First-principles data

harmonic transition-state theory on RPBE//rev-vdW-DF2 gives the reaction RuF3* → RuF2* + F* on Al/Ru-terminated RuAl(110) (remark: further bonds break past the saddle) a log10 of the forward rate constant in s⁻¹ at 200 °C of 8.8, a log10 of the forward rate constant in s⁻¹ at 300 °C of 9.7, a log10 of the forward rate constant in s⁻¹ at 400 °C of 10.4 and a log10(k_rev/s⁻¹) at 300 °C, per site at unit coverages of 8.9.